PBEsol gives intermetallic TaNb2W4Cr [C2/m] a DOS within ~0.4 eV of EF of 0.594 states/eV per atom.
r²SCAN gives neutral antisite Nb on the Al sublattice (NbAl) (next to 8 Al, 1 Nb, 1 Ti and 2 W) in intermetallic TiNb2WAl12 [Cmm2] (48-atom cell) a DOS within ~0.4 eV of EF of 0.247 states/eV per atom.
r2SCAN+rVV10 gives substitutional Fe on the Co site (FeCo) in CaCo2PSi [I4mm] (1 in 10) a DOS within ~0.4 eV of EF of 0.502 states/eV per atom.
SCAN+rVV10 predicts that tantalum vanadium tin sulfide (TaV2SnS8) [P2/m] has a DOS within ~0.4 eV of EF of 0.301 states/eV per atom, a near-EF spin polarization of 79.05 % and a largest local spin magnetic moment μ_spin of 1.646 Bohr magnetons.
BEEF-vdW predicts that D019 MoCo3 [P63/mmc] has a DOS within ~0.4 eV of EF of 0.936 states/eV per atom, a near-EF spin polarization of -4.16 % and a largest local spin magnetic moment μ_spin of 0.422 Bohr magnetons.
HSEsol gives substitutional W on the Ga site (WGa) in CGaTi2 MAX phase (1 in 8) a DOS within ~0.4 eV of EF of 0.392 states/eV per atom.
PBEsol gives Y4SbAsSe2 [P2/m] a DOS within ~0.4 eV of EF of 0.356 states/eV per atom.
r²SCAN gives a neutral interstitial H atom (H(i)) in SSiU [P4/nmm] (24-atom cell) a DOS within ~0.4 eV of EF of 0.778 states/eV per atom, a near-EF spin polarization of 58.15 %, a total spin moment per cell of 15.45 Bohr magnetons and a largest local spin magnetic moment μ_spin of 1.970 Bohr magnetons.
SG4 predicts that a neutral interstitial Li atom (Li(i)) in Ga6In2N7Sb [Pm] (32-atom cell) has a DOS within ~0.4 eV of EF of 0.105 states/eV per atom.
r²SCAN predicts that a neutral interstitial H atom (H(i)) in intermetallic MoSn2 [I4/mcm] (24-atom cell) has a DOS within ~0.4 eV of EF of 0.407 states/eV per atom.
r²SCAN predicts that substitutional Zn on the Mo site (ZnMo) in molybdenum nitride (MoN) [P3m1] (1 in 18) has a DOS within ~0.4 eV of EF of 0.500 states/eV per atom.
r2SCAN+SOC predicts that substitutional Mo on the Os site (MoOs) in osmium boride (Os2B3) [P63/mmc] (1 in 16) has a DOS within ~0.4 eV of EF of 0.172 states/eV per atom.
r2SCAN+SOC predicts that substitutional Sn on the Ga site (SnGa) (11-fold site) in intermetallic Mg7Ga4 [P-6m2] (1 in 12) has a DOS within ~0.4 eV of EF of 0.281 states/eV per atom.
HSE06 predicts that a neutral O interstitial in Hf4NbCN4 [Cm] (30-atom cell) has a DOS within ~0.4 eV of EF of 0.214 states/eV per atom.
GAM predicts that neutral interstitial C (C(i)) in vanadium carbide (V3C) [Pmmn] (32-atom cell) has a DOS within ~0.4 eV of EF of 0.636 states/eV per atom.
r2SCAN+SOC gives Al2In6N5P3 [Cm] a DOS within ~0.4 eV of EF of 0.028 states/eV per atom.